With PET-MAD-S 1.6 (machine-learned potential), we obtain for Au2P3 [C2/m, no. 12] (under uniaxial strain of +0.8% in the [010] direction) an E_strained − E_unstrained of 0.420 meV per atom and an applied uniaxial stress (σ > 0 for tension) of 0.875 GPa.
With optB88-vdW, we obtain for ClITl2 [Amm2, no. 38] (-0.8% biaxial strain parallel to (001)) an E_strained − E_unstrained of 0.735 meV per atom and an average in-plane stress (tensile positive) of -0.414 GPa.
With SevenNet-l3i5 (machine-learned potential), we obtain for Al2B2GaN5 [R3m, no. 160] (uniaxial [0001] strain of -3.6%, laterally clamped) an E_strained − E_unstrained of 21.49 meV per atom and an applied uniaxial stress (σ > 0 for tension) of -21.80 GPa.
With MACE-MPA-0 (machine-learned potential), we obtain for AuCuSn2 [P-6m2, no. 187] (+1.6% biaxial strain parallel to (0001)) an E_strained − E_unstrained of 3.886 meV per atom and an average in-plane stress (tensile positive) of 1.778 GPa.
With MACE-MPA-0+D3(BJ) (machine-learned potential), we obtain for Nb2P3Ta [Cm, no. 8] (under uniaxial strain of -4.5% in the [010] direction) an E_strained − E_unstrained of 33.34 meV per atom and an applied uniaxial stress (σ > 0 for tension) of -15.51 GPa.
With PET-OMAD-S (machine-learned potential), we obtain for CGe3Si4 [Amm2, no. 38] (under uniaxial strain of +3% in the [100] direction) an E_strained − E_unstrained of 6.342 meV per atom and an applied uniaxial stress (σ > 0 for tension) of 3.631 GPa.
Calculations on tungsten dinitride [P63/mmc, no. 194] (uniaxial [0001] strain of +2.4%, laterally clamped) with GGA-PBE yield an E_strained − E_unstrained of 15.74 meV per atom and an applied uniaxial stress (σ > 0 for tension) of 21.64 GPa.
With PET-MAD-S 1.6 (machine-learned potential), we obtain for Ba2O6TiZr [P4mm, no. 99] (uniaxial [100] strain of +2%, laterally clamped) an E_strained − E_unstrained of 4.879 meV per atom and an applied uniaxial stress (σ > 0 for tension) of 5.497 GPa.